DFT results

## amorphous SiO$_2$ with 4.1 OH per 100 Å² of surface, tetrakis(dimethylamido)titanium adsorbed on a full inhibitor layer of bis(dimethylamino)dimethylsilane (bound by SiMe2(NMe2)2 + H* → SiC4H12N* + C2H7N; 2.1 per nm²), less one molecule per cell,, 1.45 nm² cell, gas at 10 Pa
transition-state theory on optB88-vdW//r2SCAN+rVV10 results
remark: not checked against measurements; one patch of a glass that a learned potential made; the reference layer relaxed to a lower form; the slab has a lower form; with estimated vibrations
lg θ$_{eq}$ for molecular adsorption at 250 °C, with no reactions considered: -5.9

## unsupported 8-cation-layer (001) slab cleaved from ferroelectric o-Hf$_{0.5}$Zr$_{0.5}$O$_2$ (Pca21), polar axis c, Hf and Zr in alternate planes, with 1 × (OH⁻ added on the positive face and H⁺ added on the negative face) per 26 Å² cell
r2SCAN+rVV10 results
remark: not checked against measurements; sensitive to the arrangement of H
vacuum level on the side the polarization points toward minus that on the opposite side: 0.26 eV

## CH$_3$NH$_2$_ad → CH$_3$NH_ad + H_ad on IrSi (011) (Si-terminated, axes b < a < c)
harmonic transition-state theory on optB88-vdW//rev-vdW-DF2 results
remark: the same calculation in rev-vdW-DF2 missed its lab check on barriers
log₁₀ of the forward rate constant k$_f$ (s⁻¹) at 200 °C: 6.5
log₁₀ of the forward rate constant k$_f$ (s⁻¹) at 300 °C: 7.7
log₁₀ of the forward rate constant k$_f$ (s⁻¹) at 400 °C: 8.5
log10 of the reverse rate constant in s⁻¹ at 300 °C, per site at unit coverages: 6.5
log₁₀ of the surface reaction probability per collision from the gas phase at 300 °C: 0.0

## amorphous indium-gallium oxide (1:5 In:Ga), O atom (of a hydroxyl; neighbours Ga at 2.00 Å (which has 4 O), In at 2.05 Å (6 O); H at 0.979 Å; 0.98 Å from the defect) at interstitial H (charge -1; as a hydroxyl; nearest metals Ga at 2.5 Å, In at 2.6 Å, Ga at 2.7 Å, Ga at 3.0 Å and Ga at 3.1 Å)
HSE06 ΔSCF on r2SCAN geometries results
remark: a learned potential made the glass; metals trap two of the electrons, and in HSE06 such forms are almost never as stable as charge +1; without the cell's charged background, about 0.2 eV higher per unit of positive charge
O 1s XPS binding energy shift vs. the mean over O atoms in the defect-free film: 0.19 eV

## cubic C (Fd$\bar{3}$m), in uniaxial strain normal to (100), lateral lattice held
r²SCAN results
minimum eigenvalue of the acoustic tensor at 21% tensile strain: 173.2 GPa
minimum eigenvalue of the acoustic tensor at 30% tensile strain: 26.2 GPa

## amorphous indium-zinc oxide (1:3 In:Zn), O atom (bonded to 4 Zn; 4.00 Å from the defect) at interstitial H (charge +1; as a hydroxyl; nearest metals Zn at 2.4 Å, Zn at 2.5 Å, Zn at 2.6 Å, In at 2.7 Å and Zn at 2.8 Å)
r²SCAN results
remark: not checked against measurements; a learned potential made the glass; includes a lasting rearrangement of the glass; without the cell's charged background, about 0.2 eV higher per unit of positive charge; with the core hole its sign may differ
O 1s binding energy shift in the initial-state approximation, relative to the O mean in the pristine film: -0.31 eV
initial-state oxygen 1s core-electron binding energy minus that of the same atom without the defect: 0.05 eV

## Si dangling bond with two C back-bonds and one N back-bond near the nitridated SiO$_2$/4H-SiC(11$\bar{2}$0) interface, 0.6 Å into the 4H-SiC from interface 1, total charge 0, reaction: Si• + H2O → Si-OH + H
r2SCAN+rVV10 + transition-state theory with a kT/h prefactor results
remark: one path at one site in one model; an end point may not be fully relaxed; more than one step, with one saddle converged; the path dips below its end; not checked against measurements
log10(k$_{rev}$/s⁻¹) with zero-point energy correction at 125 °C: 1.8
log10(k$_{rev}$/s⁻¹) with zero-point energy correction at 400 °C: 6.6

## tetragonal (P42/nmc) ZrO2 with Al on 12.5% of the cation sites, Si on 6.25% of the cation sites and compensating vacancies on 3.12% of the O sites, stress-free, one quasi-random Zr26Al4Si2O62 cell
r2SCAN+rVV10 results
mean Born effective charge on Al atoms: 3.26 e
mean Born effective charge on Zr atoms: 5.28 e
mean Born effective charge on Si atoms: 3.68 e
mean Born effective charge on O atoms: -2.54 e

## θ-Al$_2$O$_3$ (C2/m), interstitial Ge diffusion, path: the lowest for long-range travel along one line, charge 0
GGA-PBEsol results
remark: not checked against measurements
migration barrier: 0.32 eV
activation volume for migration (positive when the barrier increases with pressure): -1.3 Å^3
∂E$_m$/∂ε$_{biax}$ in the (001) plane, tensile strain positive: -35 meV/%
strain sensitivity of the diffusion (migration) barrier, ∂E$_m$/∂ε, uniaxial stress along [100], tension positive: -43 meV/%

## bare Mo(110) surface, surface Mo atom (bonded to 10 Mo, and to 2 C of the adsorbate; 0.1 Å above the adsorbate-free surface's top heavy atom) beside reacted tricarbonyl(2,3-dimethylbutadiene)ruthenium (split into C8H10O2Ru (on Mo) and CO (on Mo)), coverage 0.89 per nm²
r2SCAN+rVV10 results
remark: other products may be lower
shortest Mo-Mo bond distance: 2.65 Å
longest Mo–Mo bond length: 3.42 Å
min. Mo-C bond length (C in adsorbate): 1.98 Å
Mo-C bond length to adsorbate (max): 2.11 Å

## bare Cu(111) surface, surface Cu atom (bonded to 9 Cu, and to Al of the adsorbate; level with the adsorbate-free surface's top heavy atom; one of 2 alike) beside intact adsorbed AlHMe2, coverage 1.14 per nm²
RPBE ΔSCF on r2SCAN+rVV10 geometries results
remark: its lab check passed, but had no case like this
Cu 2p3/2 core-electron binding energy (CEBE) from E$_F$ on a scale anchored to one measured line: 932.71 eV
Cu 2p3/2 core-level shift with respect to the substrate line: -0.10 eV

## defect complex of an oxygen vacancy and an added nitrogen atom near the a-Al$_2$O$_3$/a-InGa$_3$Zn$_2$O$_8$ heterointerface, 0.4 Å into the amorphous Al2O3 from interface 2
HISS results
remark: one site in one model; includes a wider rearrangement of the stack; a lower structure may be missing; an unsure charge correction; not checked against measurements
passivation reaction energy at the midgap Fermi level of amorphous InGa$_3$Zn$_2$O$_8$, chemical potential set by N$_2$ molecules (negative if exothermic): 0.80 eV
reaction energy of passivation by NH$_3$ with release of 3/2 H$_2$, Fermi level at midgap of amorphous InGa$_3$Zn$_2$O$_8$ (negative = exothermic): 2.02 eV

## cubic Rh (Fm$\bar{3}$m), interstitial F atom at a coherent twin interface on the (111) plane
RPBE on r2SCAN geometries results
remark: not checked against measurements
ΔE$_{seg}$, most favourable site in the fault, negative values favouring segregation: -0.021 eV

## the gas-phase ion-pair formation e⁻ + N2F4 → NF2⁺ + NF2⁻ + e⁻, parent molecule: tetrafluorohydrazine
PBE0-D3(BJ)//ωB97X-D3(BJ) results
remark: not checked against measurements
thermodynamic energy threshold E$_{thr}$ at 0 K: 11.50 eV

## SiMe3Cl adsorbed on β-Si3N4(0001) with 6.0 NH2 and 6.0 NH per nm², coverage 0.67 per nm², intact
r2SCAN+rVV10 results
Q$_{Bader}$(adsorbate), net: 0.00 e
ΔE$_{vac}$ on adsorption: -0.11 eV

## Nb monomer on Ru(0001)
r2SCAN+rVV10 results
remark: this method missed its lab check on metal adatoms
ΔE$_{ads}$ from the free atom (negative = exothermic): -6.864 eV

## β-Ga2O3 (C2/m), interstitial N, net spin 1 μB at charge +4 and 0 μB at charge +3
r²SCAN results
remark: the same atoms are lower as another defect; one charge would lose its carrier to a band; the host also self-traps holes; from an extrapolated curve; such barriers missed their lab check, and real ones can be far lower
ΔE$_b$ for h⁺ capture (Marcus), initial charge state +3: 0.69 eV

## an isolated pair of neutral Cu and Sb atoms, lowest electronic state found, classical scattering by the repulsive part of the potential, Cu striking Sb at rest, by laboratory energy
scalar-relativistic r2SCAN results
remark: not checked against measurements
nuclear stopping cross-section ε$_n$ at an incident energy of 152 eV: 298 eV Å²
nuclear stopping cross-section ε$_n$ at an incident energy of 457 eV: 580 eV Å²
nuclear stopping cross-section ε$_n$ at an incident energy of 1522 eV: 1060 eV Å²
nuclear stopping cross-section ε$_n$ at an incident energy of 4566 eV: 1680 eV Å²

## gas-phase insertion reaction of SiCl$_2$ with SiHCl$_3$ giving SiHCl$_2$SiCl$_3$
PW6B95-D3(BJ)//ωB97X-D3(BJ) results
ΔH of reaction at 298 K: -132.5 kJ mol⁻¹

## SiH4 adsorbed on 4H-SiC(000-1), with one H on each top C atom, coverage 1.02 per nm², intact
ωB97M-V//r2SCAN+rVV10 results
remark: not checked against measurements
binding energy to the surface (negative if bound): -0.21 eV

## aqueous conversion of [Ga(H2P2O7)(H2O)4]⁺ (octahedral, singlet, ligand bound by 2 phosphoryl O, protonated at phosphoryl O ×2) to [Ga(H2P2O7)(H2O)5]⁺ (octahedral, singlet, ligand bound by 1 phosphoryl O, protonated at phosphoryl O ×2), balanced by liquid water; ligand, in any protonation state: pyrophosphate
PBE0-D3(BJ)/SMD//B3LYP-D4 with no outer waters results
remark: not checked against measurements
standard ΔG at 25 °C: 8.7 kJ mol⁻¹

## a-InGaZnO$_4$ at a low density of 4.75 g/cm³, O atom (neighbours Zn at 1.87 Å (which has 3 O), In at 2.09 Å (5 O), In at 2.10 Å (5 O)), defect-free, quenched sample 4
HSE06 ΔSCF on r2SCAN geometries results
remark: not checked against measurements; a learned potential made the glass
O 1s XPS binding energy shift vs. the mean over O atoms in the defect-free film: -0.09 eV

## amorphous In-Ga-Zn oxide (In:Ga:Zn = 1:1:2), In atom (neighbours O at 2.04, 2.06, 2.09, 2.21 and 2.42 Å; nearest metal Zn at 3.10 Å; 2.66 Å from the defect) at interstitial H (charge 0; as H on metal; nearest metals Zn at 1.7 Å, Zn at 2.3 Å, In at 2.7 Å, Ga at 2.7 Å and Zn at 3.0 Å)
HSE06 on r2SCAN geometries results
remark: a learned potential made the glass; this method's Ga and In couplings were 30 to 70% too small in two measured radicals; the isotropic part lacks core polarization; this form is never the stable one in HSE06
isotropic part of the ¹¹⁵In hyperfine tensor: -84.2 MHz
¹¹⁵In HFCC (smallest-magnitude principal component): -82.4 MHz
¹¹⁵In hyperfine coupling tensor principal component (intermediate in magnitude): -84.5 MHz
¹¹⁵In hyperfine interaction along the principal axis of strongest coupling: -85.7 MHz

## WC-type TaN, B incorporated on the N sublattice
RPBE results
remark: not checked against measurements
relaxation volume ΔV$_{rel}$: 3.8 Å^3
strain derivative of the formation energy under tensile biaxial strain in the (001) plane: -151 meV/%
strain derivative of the defect formation energy under uniaxial tension along [100]: -54 meV/%